First-principles data

PBEsol ΔSCF on r²SCAN+rVV10 geometries gives a surface Hf atom (bonded to 6 O, and to Cl of the adsorbate; 1.5 Å below the adsorbate-free surface's top heavy atom) beside intact adsorbed SiH3Cl on hydroxylated monoclinic HfO₂(1̄11) surface (2.3 terminal OH/nm², 2.3 bridging OH/nm²) (coverage 0.76 per nm²) (remark: its lab check passed, but had no case like this; partly dissociated, with a bond stretched by over 18%; its calibration, in a metal, may not carry over; at best metastable, as a reacted form is lower; less sure for a transition metal in a compound) a core-level Hf 4f7/2 binding energy (from the vacuum level of the adsorbate-free surface, calibrated to one measured line) of 21.17 eV.